When a B dopant on a Si site neighboring a Cu interstitial defect in α-quartz SiO₂ in P3₂21 (charge -1, spin 1/2, about C2 symmetry, nucleus: O with 2 Si at 1.61 to 1.62 Å, 4.61 Å from the atom with the most spin, mean of 2 alike) is calculated with PBEsol on HSE06 geometries (remark: this charge is never the stable one), the isotropic ¹⁷O hyperfine coupling a is -5.70 MHz, the axial ¹⁷O hyperfine coupling b (A∥ = a + 2b) is -1.32 MHz, the quadrupole coupling eQVzz/h of ¹⁷O is -4.59 MHz and the net spin on the atom (in its Voronoi cell) is 0.008 electrons.

When F on O's site next to N on O's site in InGaZnO4 in P2/m (Ga and Zn ordered in rows, charge +1, spin 1/2, on the O site with 2 Ga and 2 Zn at a mean 2.03 Å and the O site with 3 In and 1 Zn at a mean 2.12 Å, about Cs symmetry, nucleus: O with 1 Ga at 1.96 Å and 3 In at 2.19 to 2.24 Å, 2.81 Å from the atom with the most spin, mean of 2 alike) is calculated with HSE, the isotropic ¹⁷O hyperfine coupling a is -7.73 MHz, the axial ¹⁷O hyperfine coupling b (A∥ = a + 2b) is -4.58 MHz, the quadrupole coupling eQVzz/h of ¹⁷O is -1.40 MHz, the field-gradient asymmetry η is 0.25, the net spin on the atom (in its Voronoi cell) is 0.024 electrons and the net s spin on the atom (in its PAW sphere) is 0.001 electrons.

When a Cu dopant on an Al site in corundum (Al₂O₃) (charge -1, spin 1/2, about C1 symmetry, nucleus: O with 3 Al at 1.81 to 1.91 Å and 1 Cu at 1.98 Å, 1.98 Å from the atom with the most spin, mean of 2 alike) is calculated with r2SCAN on HSE06 geometries (remark: in a test radical the isotropic part was over 25% off the all-electron value), the isotropic ¹⁷O hyperfine coupling a is -12.6 MHz and the axial ¹⁷O hyperfine coupling b (A∥ = a + 2b) is -5.56 MHz.

We ran DD-PBE0 on HSE06 geometries on interstitial Mo in monoclinic HfO2 in P21/c (charge +3, spin 1/2, about C1 symmetry, nucleus: O with 3 Hf at 2.12 to 2.38 Å and 1 Mo at 2.15 Å, 2.15 Å from the atom with the most spin) and found that its isotropic ¹⁷O hyperfine coupling a is -0.57 MHz, its axial ¹⁷O hyperfine coupling b (A∥ = a + 2b) is -3.65 MHz, its quadrupole coupling eQVzz/h of ¹⁷O is -3.90 MHz and its net spin on the atom (in its Voronoi cell) is 0.023 electrons.

When Al on Ga's site next to interstitial O in β-Ga2O3 in C2/m (charge +1, spin 1/2, on the Ga site with 6 O at a mean 2.00 Å, about C1 symmetry, nucleus: O with 1 O at 1.31 Å and 1 Al at 1.91 Å, part of the defect and with the most spin) is calculated with PBEsol on HSE06 geometries, the isotropic ¹⁷O hyperfine coupling a is -24.2 MHz, the axial ¹⁷O hyperfine coupling b (A∥ = a + 2b) is -79.0 MHz, the quadrupole coupling eQVzz/h of ¹⁷O is 13.3 MHz and the net spin on the atom (in its Voronoi cell) is 0.448 electrons.

When a Cu dopant on a Ge site in rutile GeO₂ (charge -1, spin 1, about D2h symmetry, nucleus: O with 2 Ge at 1.84 to 1.86 Å and 1 Cu at 1.94 Å, 1.94 Å from the atom with the most spin, mean of 4 alike) is calculated with PBEsol on HSE06 geometries, the isotropic ¹⁷O hyperfine coupling a is -28.9 MHz, the axial ¹⁷O hyperfine coupling b (A∥ = a + 2b) is -12.5 MHz, the quadrupole coupling eQVzz/h of ¹⁷O is 8.22 MHz and the net spin on the atom (in its Voronoi cell) is 0.146 electrons.

We ran r2SCAN on HSE06 geometries on N on O's site next to a vacancy of O in monoclinic ZrO2 in P21/c (charge 0, spin 1/2, on the O site with 4 Zr at a mean 2.21 Å and the O site with 3 Zr at a mean 2.09 Å, about C1 symmetry, nucleus: O with 4 Zr at 2.17 to 2.29 Å, 6.12 Å from the atom with the most spin) (remark: in a test radical the isotropic part was over 25% off the all-electron value) and found that its isotropic ¹⁷O hyperfine coupling a is -9.82 MHz and its axial ¹⁷O hyperfine coupling b (A∥ = a + 2b) is -1.08 MHz.

When an O vacancy defect in rutile TiO₂ (charge 0, spin 1, about C1 symmetry, nucleus: O with 3 Ti at 1.75 to 2.03 Å, 5.78 Å from the atom with the most spin) is calculated with HSE, the isotropic ¹⁷O hyperfine coupling a is 3.09 MHz, the axial ¹⁷O hyperfine coupling b (A∥ = a + 2b) is -1.21 MHz, the quadrupole coupling eQVzz/h of ¹⁷O is 1.42 MHz, the field-gradient asymmetry η is 0.56, the net spin on the atom (in its Voronoi cell) is 0.013 electrons and the net s spin on the atom (in its PAW sphere) is -0.001 electrons.